AlRh<sub>2</sub>Nd<sub>2</sub> (Immm), at 5 gigapascals by BEEF-vdW => D(E) averaged from about 0.2 eV below to about 0.2 eV above E<sub>F</sub> 1.458 states/eV per atom, near-E<sub>F</sub> spin polarization 55.38 %, highest spin magnetic moment among all atomic sites 3.132 Bohr magnetons
Zr<sub>6</sub>C<sub>2</sub>O (P4<sub>2</sub>/mnm) by r2SCAN+rVV10 => V/N 16.6 Å³/atom
MoNb<sub>2</sub>N<sub>3</sub> (I4/mmm) by PET-OMat-S (machine-learned potential) (remark: without LO-TO splitting) => top zone-centre optical mode 624 cm⁻¹
Ge<sub>5</sub>C<sub>3</sub> (P-43m) by SCAN => V/N 14.4 Å³/atom
α-AgSbS<sub>2</sub> (C2/c), Cc input geometry by PBEsol => E<sub>form</sub> -0.21 eV atom⁻¹ [experiment: AgSbS2 (phase not stated): formation enthalpy = -103 kJ/mol (298 K, EMF)]
D022-Ni<sub>3</sub>Ti by OFR2 (remark: doubtful: it includes the strain energy of another functional's geometry) => E<sub>form</sub> -0.43 eV atom⁻¹ [experiment: Ni3Ti (hexagonal, P63/mmc): formation enthalpy = -139.3 kJ/mol, or -0.3609 eV/atom (298 K)]
Ag<sub>2</sub>MgF<sub>8</sub> (I422), keeping the MgCu<sub>2</sub>F<sub>8</sub> lattice by LDA => calculated smallest direct gap 0.703 eV
BaCaCu8Sb4 (C2/m) by PBEsol => E<sub>form</sub> -0.22 eV atom⁻¹
OsBeSi (I4mm) by PBEsol => static k value 33.2
Sc3C2 (R-3m) by r2SCAN => E<sub>form</sub> -0.64 eV atom⁻¹
Hf3MnCo2 (P-3m1) by r2SCAN => D(E) averaged from about 0.4 eV below to about 0.4 eV above E<sub>F</sub> 0.489 states/eV per atom, near-E<sub>F</sub> spin polarization 42.00 %, highest spin magnetic moment among all atomic sites 1.274 Bohr magnetons
Na2MnSiSe4 (P-4), +1% biaxial strain in the (100) plane, other dimensions held by HSE06 => calculated bandgap energy 2.94 eV
Au<sub>8</sub>Pd<sub>3</sub> (C2/m) by SevenNet-0 (machine-learned potential) => minimum optical phonon frequency ω<sub>min</sub> at the Γ point (imaginary modes negative) 33.71 cm⁻¹
Zn<sub>3</sub>Be<sub>3</sub>S<sub>4</sub>Te<sub>2</sub> (P3m1) by PBEsol => Θ<sub>D</sub> (elastic) 371.5 K
AlCuCo (I4mm) by r2SCAN => V/N 11.6 Å³/atom
CoFeMn<sub>8</sub>Ti<sub>10</sub> (I4/mmm) by MACE-MPA-0 (machine-learned potential) => bulk modulus B 170 GPa
Bi<sub>2</sub>SnGaAl (I-4m2) by r2SCAN-L (remark: doubtful: it includes the strain energy of another functional's geometry) => energy relative to the ordered P4/nmm structure -1.155 meV per atom
VTe<sub>2</sub> (R3m), at 1.5 gigapascals by r2SCAN+D3(BJ) => magnetic moment 0.34 μB per atom
AlCdBr<sub>5</sub> (Immm) by TM => V/N 29.7 Å³/atom
CaAl2Te4 (I422), +2% biaxial strain in the (110) plane by LMBJ => calculated smallest direct gap 1.882 eV
WNbNaO<sub>6</sub> (P-42<sub>1</sub>m) by HSE06 => V/N 12.4 Å³/atom
B19 VPt (Pmma), at 5 GPa by mBEEF => D(E) averaged from about 0.2 eV below to about 0.2 eV above E<sub>F</sub> 0.929 states/eV per atom, mean magnitude of the group velocity on the Fermi surface 3.357 10⁵ m/s
InAlW<sub>2</sub>S<sub>8</sub> (Cm) by r2SCAN-L => hole effective mass m<sub>h</sub>* harmonically averaged over directions 0.504 m0, median optical transition energy 2.160 eV
CuGe<sub>2</sub>As<sub>3</sub> (Imm2) by PET-OMat-S (machine-learned potential) => Voigt–Reuss–Hill shear modulus 28.31 GPa, E<sub>Hill</sub> 73.63 GPa, Poisson's ratio (Voigt–Reuss–Hill average) 0.300, v<sub>L</sub> (polycrystal) 4.355 km s⁻¹, aggregate shear-wave velocity V<sub>S</sub> 2.326 km s⁻¹, Θ<sub>D</sub> (elastic) 272.3 K
Ni<sub>7</sub>Ge (P-6m2) by SevenNet-l3i5 (machine-learned potential) => Voigt–Reuss–Hill shear modulus 65.94 GPa, E<sub>Hill</sub> 177.9 GPa, C11 292.2 GPa, C12 167.5 GPa, C13 130.6 GPa, C33 325.1 GPa
AlAg<sub>2</sub>BaTe<sub>4</sub> (I-42m) by HSE06 => E<sub>form</sub> -0.74 eV atom⁻¹
W2CrTe4Se2 (P3m1), spins ferromagnetic by vdW-DF-cx => magnetic moment 0.23 μB per atom
ScO<sub>2</sub> (C2/m) by HSE06 => calculated smallest direct gap 5.407 eV
Ni<sub>9</sub>Co<sub>2</sub>As (P4/mmm), (001) plane strained biaxially by -2.4% by r2SCAN => magnetic moment 0.75 μB per atom
Cd2Ge2Sb3P (C2) by HISS+SOC => calculated smallest direct gap 0.512 eV
BiAgF<sub>4</sub> (Pmn2<sub>1</sub>) by PBEsol => density 7.675 g/cm3, avg. NN distance r<sub>NN</sub> 2.347 Å, lattice constant a 3.683 Å, b-axis lattice constant 6.416 Å, lattice parameter c 7.195 Å, average of the 6 shortest interatomic distances from the Bi site 2.382 Å
CBr<sub>4</sub>N<sub>2</sub>S<sub>3</sub> (Pna2<sub>1</sub>), at 2 gigapascals by rVV10 (remark: without LO-TO splitting) => top zone-centre optical mode 1296 cm⁻¹